Calculated properties

Task: estimate the TASK result for an O vacancy near the interface of monoclinic ZrO2(001) on amorphous SiO2 (4.9 Å into the amorphous SiO2 from interface 1, at a site bonded to 2 Si) (remark: one site in one model; the same calculation in HSE06 missed its lab check).
Answer: thermodynamic transition level ε(+2/0) referenced to the valence band maximum of monoclinic ZrO2 1.09 eV